[r²SCAN+rVV10] C13H13NO2S (P2_1, #4): elastic stiffness C46 = -0.1 GPa
[r²SCAN+U] vanadium trioxide (P1, #1): elastic stiffness C11 = 289 GPa, elastic stiffness C12 = 145 GPa, elastic stiffness C13 = 99.2 GPa, elastic stiffness C22 = 365 GPa, elastic stiffness C23 = 141 GPa, elastic stiffness C33 = 175 GPa
[r²SCAN+U] Co2FeF6 (C2/m): elastic stiffness C44 = 38.9 GPa, elastic stiffness C55 = 44.8 GPa, elastic stiffness C66 = 28.9 GPa, elastic stiffness C15 = 8.1 GPa, elastic stiffness C25 = -0.4 GPa, elastic stiffness C35 = 0.9 GPa
[r²SCAN+rVV10] C22H24N4NiO8 (P-1, #2): elastic stiffness C24 = 20.8 GPa, elastic stiffness C25 = -7.2 GPa, elastic stiffness C26 = -7.6 GPa, elastic stiffness C34 = 7.9 GPa, elastic stiffness C35 = -2.1 GPa, elastic stiffness C36 = -2.4 GPa
[r²SCAN+rVV10] La2YSb3 (Immm): elastic stiffness C44 = 22.5 GPa, elastic stiffness C55 = 64.5 GPa, elastic stiffness C66 = 22.9 GPa
[r2SCAN] TiCoGe (P-62m): elastic stiffness C11 = 303 GPa, elastic stiffness C12 = 104 GPa, elastic stiffness C13 = 140 GPa, elastic stiffness C33 = 189 GPa, elastic stiffness C44 = 114 GPa
[r2SCAN] La2Ni3Si2 (P2_1/c, #14): elastic stiffness C46 = -5.8 GPa
[r2SCAN] KLi2PS4 (I-42m, #121): elastic stiffness C11 = 61.3 GPa, elastic stiffness C12 = 26.5 GPa, elastic stiffness C13 = 19.6 GPa, elastic stiffness C33 = 39.1 GPa, elastic stiffness C44 = 18.5 GPa, elastic stiffness C66 = 24.5 GPa
[r2SCAN] Nd3NiGaSe7 (P6_3, #173): elastic stiffness C11 = 84.6 GPa, elastic stiffness C12 = 28.1 GPa, elastic stiffness C13 = 41.5 GPa, elastic stiffness C33 = 82.5 GPa, elastic stiffness C44 = 29.0 GPa
[r2SCAN] Rh2TiAl (Fm-3m, #225) (remark: elastically unstable): elastic stiffness C11 = 185 GPa, elastic stiffness C12 = 229 GPa, elastic stiffness C44 = 103 GPa
[r2SCAN] ScPdAuAl (F-43m, #216): elastic stiffness C11 = 159 GPa, elastic stiffness C12 = 122 GPa, elastic stiffness C44 = 28.8 GPa
[r2SCAN] EuCd2 (Imma, #74): elastic stiffness C11 = 87.7 GPa, elastic stiffness C12 = 18.0 GPa, elastic stiffness C13 = 31.2 GPa, elastic stiffness C22 = 52.7 GPa, elastic stiffness C23 = 33.2 GPa, elastic stiffness C33 = 63.3 GPa